Calculated properties

DFT (LDA) gives AlO3Sc (space group R32, rhombohedral) (at p = 2 GPa) (remark: doubtful) a mh* (harmonic average over directions) of 1.749 m_0. AM05 predicts that MoN2V (space group P63/mmc, hexagonal) has a near-Fermi-level density of states (DOS, window half-width ≈ 0.2 eV) of 0.301 states/eV per atom. PET-OMat-S (machine-learned potential) predicts that EuGaO3 (space group C2/m, monoclinic) (ε_[100] = -0.8%, uniaxial) has an E_strain of 0.311 meV per atom and a uniaxial stress (+ tensile, − compressive) of -0.872 GPa. RPBE gives BiInLa2O6 (space group P-6m2, hexagonal) a me* of 0.70 m_0.